[HSE06 at r²SCAN's lattice] bixbyite In2O3, F interstitial defect, charge state -1, C3 symmetry: mean distance from F to 3 In neighbours (for the defect's F, 80-site cell, one k-point) = 2.216 Å